Simulation summary

Q: What does GGA-PBEsol give for gallium aluminum antimonide (GaAlSb₂) in Cm, no. 8 (remark: without LO-TO splitting)?
A: The top optical phonon is 245 cm⁻¹.

Task: estimate the GGA-PBEsol result for scandium hafnium nitride (ScHf₃N) in Cmcm, no. 63.
Answer: volume 18 Å³ per atom

Task: estimate the GGA-PBEsol result for cobalt cadmium silicide (Co₂CdSi) in P4/mmm, no. 123.
Answer: density of states within about 0.2 eV of the Fermi level 0.621 states/eV per atom and mean Fermi velocity 3.174 10⁵ m/s

Task: estimate the GGA-PBEsol result for As at the Se position (next to 1 Pt and 2 Sn) in tin platinum selenide (SnPtSe₄) in P2/m, no. 10 (sublattice concentration 1/16).
Answer: density of states within about 0.4 eV of the Fermi level 0.240 states/eV per atom